Computed values

crystal & system & theory & remark & work function of the bare surface [eV] \\
\hline
clean Al(111) & ordered monolayer of the thiol C12H23F3S (R-SH → RS* + ½ H2, R = 12,12,12-trifluorododecyl), 4.15 molecules per square nanometre, with 2 in the computational cell & r2SCAN+rVV10 on rev-vdW-DF2 geometries & not checked against measurements & 4.15 \\